Simulation summary

We ran r2SCAN+rVV10 on an inhibitor layer of benzenethiol (bound by PhSH + OH* → C6H5S* + H2O) on amorphous Al2O3 surface with an OH density of 7.2 nm⁻² (lateral cell area: 1.11 nm²) (remark: this method missed its lab check on layers' densities and losses; one patch of a glass that a learned potential made; the full layer is unfavourable at 200 °C and 100 Pa; the slab has a lower form) and found that its reaction energy per added molecule (from 1.8 to 2.7 per nm²) is 0.33 eV and its reaction energy per added molecule (from 2.7 to 3.6 per nm²) is 0.41 eV. When a surface Hf atom (bonded to 6 O, and to O and C of the adsorbate; 1.6 Å below the adsorbate-free surface's top heavy atom) beside intact adsorbed CO2 on hydroxylated monoclinic HfO2(-111), with 2.3 terminal OH and 2.3 bridging OH per nm² (coverage 0.76 per nm²) is calculated with HSE06 ΔSCF on r2SCAN+rVV10 geometries (remark: its lab check passed, but had no case like this; at best metastable, as a reacted form is lower; less sure for a transition metal in a compound), the core-level Hf 4f7/2 binding-energy shift (relative to the substrate's own line) is 0.37 eV. We ran ωB97X-D3(BJ) on the gas-phase reaction HfCpCl3 + Si(NH2)4 → Hf(NH2)Cl3 + Si(NH2)3(cyclo[CHCHCHCHCH]) (second reactant: a molecular model of an amino group; surface modeled: silicon nitride) and found that its Hf-C distance (reacting bond in the first reactant) is 2.47 Å, its Hf-C Mayer bond order (reacting bond in the first reactant) is 1.82, its Hirshfeld charge on the Hf in the first reactant is 0.56 e, its Si-N distance (reacting bond in the second reactant) is 1.72 Å, its Si-N Mayer bond order (reacting bond in the second reactant) is 1.18 and its Hirshfeld charge on the Si in the second reactant is 0.46 e. We ran r2SCAN+rVV10 on free-standing h-BN monolayer with one B vacancy, the 3 atoms bordering it swapped for O, plus one Sb adatom (at the energy maximum along the penetration reaction coordinate) and found that its distance from the sheet's mid-plane is 0.04 Å, its Bader charge of Sb is 0.90 e, its Hirshfeld moment of Sb is 0.64 μB, its net spin moment is 1 μB, its shortest Sb-O distance is 2.08 Å and its shortest Sb-B distance is 2.14 Å. We ran ωB97M-V//ωB97X-D3(BJ) on the gas-phase atomization of ScH to Sc + H (remark: not checked against measurements; a ground state's spin is unsure; spin-contaminated) and found that its bond dissociation energy at 0 K is 2.28 eV. We ran r2SCAN+rVV10 on tetragonal (P42/nmc) Hf0.5Zr0.5O2 doped with La on 6.25% of the cation sites, with compensating vacancies on 1.56% and uncompensated vacancies on 3.12% of the O sites (0 GPa, Hf15Zr15La2O61 quasirandom supercell, single configuration) (remark: the tetragonal cell is distorted, and is tetragonal only on average) and found that its effective coordination number of O is 3.4 and its mean bond length of O is 2.151 Å. We ran HSE06 on r2SCAN+rVV10 geometries on the 180° domain wall on (21-30) in wurtzite CuBr (an IDB* with a kink every 2½ cells, whose step moves those kinks) (remark: not checked against measurements; the cell's two walls may interact) and found that its wall energy is 187.9 mJ/m² and its barrier for the whole wall to move one step is 43.5 mJ/m². We ran r2SCAN on PBEsol geometries on randomly placed Mo vacancies in Mo3Si [Pm-3n, cubic] (12.0 defects per 100 lattice sites, i.e. 16% of the Mo sublattice) and found that its density of states at the Fermi level is 0.58 states/(eV atom). When Al(CH3CH(CH2)CH3)2Cp adsorbed on the Al/Sc-terminated Al3Sc(111) surface is calculated with r2SCAN+rVV10//rev-vdW-DF2 (remark: the same calculation in rev-vdW-DF2 missed its lab check), the formation energy (against Al(CH3CH(CH2)CH3)2Cp(g)) is -1.59 eV and the formation energy (against Al(s), CH4(g) and H2(g)) is 10.67 eV. When the aqueous-phase conversion of [Ru(H2O)6]³⁺ to [Ru(C5HF6O2)(H2O)4]²⁺ by uptake of C5HF6O2⁻ and loss of 2 H2O (ligand, in any protonation state: hexafluoroacetylacetonate) is calculated with r2SCAN-D4/SMD//B3LYP-D4 with 12 explicit outer waters (remark: the same calculation in ωB97M-V/SMD missed its lab check; the method's mean absolute error on like measurements is 1.9 log units), the log10 of the binding constant at 25 °C is 11.1. We ran B2GP-PLYP-D3(BJ)//ωB97X-D3(BJ) on the gas-phase dissociative ionization e⁻ + Ru(allyl)Br(CO) → Ru(allyl)Br⁺ + CO + 2 e⁻ (remark: not checked against measurements; a ground state's spin is unsure) and found that its thermochemical threshold energy at 0 K is 10.31 eV. When the second intermediate minimum on the reaction profile for Si–N scission by HF2⁻ in the water-solvated silicon nitride model cluster Si(NHSiH3)2(NH2)-NH2 (3 further explicit waters, etchant at 1 mol/L, associative path; at this point: adduct) is calculated with B3LYP-D4/C-PCM, the Si-N distance (bond to the leaving group) is 1.997 Å, the Si-F distance (new bond) is 1.741 Å and the angle between the new bond and the bond to the leaving group is 179 degrees. When Cu on Ga's site in zinc-blende GaAs [F-43m] (charge -2, no free-carrier scattering, 1e20 defects/cm³) is calculated with PBEsol (partly with r2SCAN force constants) + T-matrix and Boltzmann transport (remark: the same calculation in r2SCAN missed its lab check on dopants that give free carriers; the defect's scattering is probably a little low; the change in the bonds probably reaches beyond the atoms calculated), the reduction of the lattice thermal conductivity at 300 K is 16 % and the added thermal resistivity at 300 K is 5.3 m K/kW. We ran LAK on r2SCAN geometries on an O atom (bonded to 1 In, 1 Ga and 1 Zn at 1.81 to 2.20 Å) in amorphous InGaZnO4 (cooled at 3 K/ps) (defect-free, quenched sample 1) (remark: such values missed their lab check; a learned potential made the glass; the sign means little, as η is near 1) and found that its quadrupole coupling C_Q of ¹⁷O is 4.15 MHz. When gaseous NiF2 (name: nickel difluoride) is calculated with ωB97X-D3(BJ), the Hirshfeld charge on the Ni atom is 0.57 e, the Hirshfeld charge on each F atom is -0.29 e, the Hirshfeld spin population on the Ni atom is 1.68 and the Hirshfeld spin population on each F atom is 0.16. We ran HSE on substitutional Rh on the Si site in α-Si3N4 [P31c, trigonal] (6c Wyckoff site, 4 N neighbors, mean distance 1.74 Å) and found that its zero phonon line (electron capture at charge 0) is 3.51 eV, its relaxation energy (electron capture at charge 0) is 0.79 eV, its mean phonon energy (electron capture at charge 0) is 103 meV, its lower bound on the Huang Rhys factor (electron capture at charge 0) is 7.7, its classical barrier to nonradiative capture (electron capture at charge 0) is 2.34 eV and its emission peak if radiative (electron capture at charge 0) is 2.72 eV. When interstitial As in 2H-MoS2 [P63/mmc] (with the pure elements as reservoirs) is calculated with r2SCAN+rVV10 with HSE06 band edges (remark: a lower state may be missing; not checked against measurements), the formation energy with Fermi level in mid gap is 4.43 eV and the most stable charge with Fermi level in mid gap is -1 e. When Mo adatom on free-standing single-layer 1T-PtSe2 with a V_Pt monovacancy is calculated with HSE06+rVV10 on r2SCAN+rVV10 geometries (remark: the same calculation in r2SCAN+rVV10 missed its lab check; a much deeper state that heals the lattice may be missing; a lower state that displaces an atom of the sheet isn't counted), the binding energy (at its deepest site, against the free atom, positive if bound) is 6.20 eV and the energy relative to an adatom on the pristine sheet (at its deepest site) is -4.63 eV. We ran rev-vdW-DF2 on an ordered monolayer of the alcohol C12H26O (R-OH → RO* + H*, R = dodecyl, H* on a surface anion) on pristine anatase TiO2(101) (3.45 molecules/nm², 2 per cell) (remark: protons moved, so the layer isn't quite the equation's product) and found that its number of gauche bonds in the tails is 0 per cell, its mean number of bonds to the surface is 1 per molecule and its mean bond length from the molecule's O to the surface's Ti is 2.24 Å. We ran scalar-relativistic Hartree-Fock on an isolated pair of neutral Sr and Re atoms (lowest electronic state found, relative to the separate atoms) (remark: not checked against measurements) and found that its interaction energy (0.35 Å apart) is 9653.0 eV, its interaction energy (0.4 Å apart) is 6636.6 eV, its interaction energy (0.45 Å apart) is 4675.8 eV, its interaction energy (0.5 Å apart) is 3318.8 eV, its interaction energy (0.6 Å apart) is 1746.3 eV and its interaction energy (0.7 Å apart) is 999.4 eV. When an isolated neutral Be–K atom pair (ΔE = E_pair − ΣE_atom, lowest electronic state identified) is calculated with scalar-relativistic PBE0 (remark: not checked against measurements), the interaction energy (2.2 Å apart) is 1.162 eV, the interaction energy (2.4 Å apart) is 0.651 eV, the interaction energy (2.6 Å apart) is 0.226 eV, the interaction energy (2.8 Å apart) is -0.067 eV and the interaction energy (3 Å apart) is -0.222 eV. We ran r²SCAN on an O atom (neighbours Zn at 1.93 Å (which has 4 O), In at 2.19 Å (4 O), In at 2.31 Å (6 O), In at 2.36 Å (7 O); 3.24 Å from the defect) at interstitial H (charge -1; as H on metal; nearest metals In at 1.8 Å, Zn at 2.3 Å, Zn at 2.7 Å, Zn at 2.9 Å and Zn at 3.0 Å) in amorphous In-Zn-O with In:Zn = 1:1 (remark: such values missed their lab check; a learned potential made the glass; usually not the lowest form at this charge; includes a lasting rearrangement of the glass) and found that its quadrupole coupling C_Q of ¹⁷O is 3.31 MHz and its field-gradient asymmetry η is 0.23. We ran HSE on a Si dangling bond (backed by three O) near the interface of SiO2 on Si(001) under 1.5% biaxial tension (within non-crystalline SiO2, 3.6 Å from interface no. 2) (remark: one site in one model; shallow levels aren't counted) and found that its stable charge across the gap of Si is 0.00 e. When Nb at an interstitial site in c-Si (net magnetization 3 μB (q = +2), 2 μB (q = +1)) is calculated with r²SCAN (remark: such values missed their lab check), the relaxation energy (charge +2, from the geometry of charge +1) is 0.06 eV, the Huang Rhys factor (charge +2, from the geometry of charge +1) is 2.3, the effective phonon energy (charge +2, along the +2/+1 configuration coordinate) is 28 meV, the relaxation energy (charge +1, from the geometry of charge +2) is 0.06 eV, the Huang Rhys factor (charge +1, from the geometry of charge +2) is 2.3 and the effective phonon energy (charge +1, along the +2/+1 configuration coordinate) is 29 meV.